- chalcopyrite SnMgP2: HSE06 computed band gap 2.1 eV
- InGeSe (space group R-3m, #166), temperature: 600, bands: hse06, carriers: holes, doping: 19: strained cells' stresses (r2SCAN) P-wave modulus (AMSET input) 46 GPa
- Cd2La (space group P6/mmm, #191): PBEsol net magnetization 0.0 μB per atom
- copper indium ditelluride (space group I-42d, #122): r2SCAN+rVV10 heat of formation -0.3 eV atom⁻¹; vs experiment: formation enthalpy = -107.1 kJ/mol
- ScNdTe3 (space group Cmcm, #63): Boltzmann equation in r2SCAN+rVV10 fractional contribution of intermode tunnelling to κ_ph at T = 300 K from the phonon Boltzmann equation in r2SCAN 5.33 %, mean phonon Γ/ω at 300 K (r2SCAN BTE) 1.69 %
- Sm2SiO4Se (space group Pbcm, #57): r²SCAN ρ 6.60 g/cm³, E_hull (compound itself excluded from the hull) -30 meV atom⁻¹; vs experiment: density = 6.595 g/cm³ (orthorhombic, calculated from X-ray cell)
- Mn3Rh13 (space group Amm2), (100) surface: r²SCAN specific surface energy 2.5 J m-2
- dihafnium silicide (space group I4/mcm, #140), (110)-oriented surface: r²SCAN specific surface energy 2.7 J m-2
- CuZn2AlSe4 (space group I-42m): r²SCAN largest eigenvalue of κ_lat (r2SCAN, phonon BTE, T = 300 K) 8.60 W/m·K
- Bi2Pd3Te2 (space group C2/m, #12): r2SCAN+rVV10 net magnetization 0.0 μB per atom
- TiDySbO6 (space group P312, #149), (10-11)-oriented surface: r²SCAN specific surface energy 1.1 J m-2
- AlTi2N (space group P63/mmc, #194): r²SCAN electrical resistivity due to phonon scattering at 300 K in the direction of highest conductivity (r²SCAN plus any spin-orbit coupling correction) 15.91 μΩ·cm
- AlBa (space group R-3m, #166): optB86b-vdW net magnetization 0.0 μB per atom
- Co2FeGa (space group Fm-3m): r²SCAN maximum local moment m_max 2.95 Bohr magnetons, magnetisation μ_0M 1.32 T, magnitude of the spin polarization at the Fermi level 6 %; vs experiment: saturation moment per atom = 1.29 μB
- Al2GaN3 (space group Cmc21, #36), temperature: 300: r²SCAN largest eigenvalue of κ_lat (r2SCAN, phonon BTE, T = 300 K) 118.82 W/m·K, Tr(κ_L)/3 of the isotopically pure material at 300 K (BTE, r2SCAN functional) 115.86 W/m·K, four-phonon contribution to the total scattering rate of heat-carrying phonons at 300 K (BTE, r2SCAN) 1.7 %, phonon mean free path at which the normalized cumulative κ_L reaches 0.5 (BTE with r2SCAN, T = 300 K) 662.0 nm, lattice thermal conductivity κ_a at 300 K from r2SCAN BTE calculations 103.86 W/m·K, lattice thermal conductivity along the b axis at 300 K (BTE, r2SCAN) 112.66 W/m·K
- GaZnBa (space group P-6m2, #187): r2SCAN, from the optical spectrum free-carrier plasma energy 4.29 eV
- CdLi2O2 (space group P-3m1, #164): AMSET without the carriers' screening of phonons (r2SCAN's bands fitted to HSE06's, with spin-orbit coupling) electron mobility at 900 K (AMSET) 8 cm²/(V s), (S²σ)_max (n-type, T = 900 K, AMSET) 2.3 μW/(cm K²), thermoelectric power from AMSET for 10¹⁹ electrons/cm³ at 900 K -309 uV/K, peak n-type ZT at 900 K with an assumed lattice thermal conductivity 0.17, AMSET-calculated n-type mobility at 900 K along the axis with the second-highest mobility 9 cm²/(V s), polar optical phonon scattering rate of electrons in the pure crystal at 900 K 446.0 per ps
- RhSnS (space group P21/c): HSE06 computed band gap 0.6 eV
- Ba4Zn3Ga5 (space group P-6m2): r²SCAN incompressibility 38 GPa
- Sc3Sb2Se (space group Immm, #71), gap: HSE06, wavelength: 365, period: 100, width: 30, height: 150: Meep, on PBEsol wire-grid polarizer extinction ratio at 365 nm 27.8 dB, WGP transmission T (λ = 365 nm) 65 %
- silver aluminium telluride (space group I-42d, #122): r2SCAN+rVV10 ρ 5.35 g/cm³, E_hull (compound itself excluded from the hull) -35 meV atom⁻¹, cohesion energy 3.36 eV atom⁻¹
- yttrium palladium borocarbide (space group I4/mmm, #139): r²SCAN rms Fermi velocity 4.97 10⁵ m/s, unscreened plasma frequency along a 4.89 eV, ω_p (E ∥ b) 4.89 eV, plasma energy along the c direction 5.11 eV
- Ho2S (space group Pnma), (011) surface: r²SCAN work function φ 2.8 eV
- Hf3CAs (space group Cmcm, #63): r²SCAN Drude plasma frequency calculated with r2SCAN 3.37 eV, r2SCAN resistivity of a square wire of width 8 nm at 300 K 31.4 μΩ·cm, electrical resistivity due to phonon scattering at 77 K, calculated with Ziman's formula and the r2SCAN functional 4.77 μΩ·cm, Drude relaxation time at 300 K (r2SCAN) 13.3 fs, relative temperature coefficient of the electron-phonon resistivity, d(ln ρ)/dT, at 300 K 0.387 % per K, resistivity ratio of the least conductive to the most conductive direction at the r2SCAN level 2.35
- Sn2CuBa (space group Cmcm, #63), (100)-oriented surface: PBEsol specific surface energy 0.7 J m-2
- BaAsF (space group P21/m, #11): r2SCAN+rVV10 incompressibility 45 GPa
- NiTaP2 (space group Pnma, #62): r²SCAN net magnetization 0.0 μB per atom
- Mn2Co3Si (space group Cmmm): r²SCAN heat of formation -0.3 eV atom⁻¹
- Cu2HgSnSeS3 (space group Cm): r²SCAN (remark: without scattering by electrons) lattice thermal conductivity κ_a at 300 K from r2SCAN BTE calculations 1.96 W/m·K, lattice thermal conductivity along the b axis at 300 K (BTE, r2SCAN) 1.71 W/m·K, κ_L,c(300 K) from DFT (r2SCAN) + phonon BTE 1.61 W/m·K, Tr(κ_L)/3 of the isotopically pure material at 300 K (BTE, r2SCAN functional) 1.70 W/m·K, largest eigenvalue of κ_lat (r2SCAN, phonon BTE, T = 300 K) 1.96 W/m·K
- ZnY3N (space group Pnma, #62): r²SCAN net magnetization 0.0 μB per atom
- strontium gallium tantalate (space group I4/m, #87): r2SCANh net magnetization 0.0 μB per atom
- In2TiZr9 (space group P4/mmm, #123): r²SCAN computed band gap 0.0 eV